DFT results

| compound | symmetry | theory | result |
|---|---|---|---|
| Pt3Ga | P4/mbm, no. 127 | DFT (r2SCAN) | interband imaginary permittivity ε″ at 0.5 eV 48; interband imaginary permittivity ε″ at 0.75 eV 61; interband imaginary permittivity ε″ at 1 eV 33; interband imaginary permittivity ε″ at 1.25 eV 24; interband imaginary permittivity ε″ at 1.5 eV 28; interband imaginary permittivity ε″ at 2 eV 33 |
| LaMgAu2Ga | I-4m2, no. 119 | DFT (r2SCAN) | interband imaginary permittivity ε″ at 0.5 eV 98; interband imaginary permittivity ε″ at 0.75 eV 46; interband imaginary permittivity ε″ at 1 eV 28; interband imaginary permittivity ε″ at 1.25 eV 19; interband imaginary permittivity ε″ at 1.5 eV 20; interband imaginary permittivity ε″ at 2 eV 12 |
| Mg2In5Ga2 | P-1, no. 2 | DFT (r2SCAN) | interband imaginary permittivity ε″ at 3 eV 7.0; interband imaginary permittivity ε″ at 5 eV 1.7 |
| ScTiCu4ZnGa | P4/mmm | DFT (r2SCAN) | interband imaginary permittivity ε″ at 0.5 eV 48; interband imaginary permittivity ε″ at 0.75 eV 29; interband imaginary permittivity ε″ at 1 eV 29; interband imaginary permittivity ε″ at 1.25 eV 30; interband imaginary permittivity ε″ at 1.5 eV 20; interband imaginary permittivity ε″ at 2 eV 11 |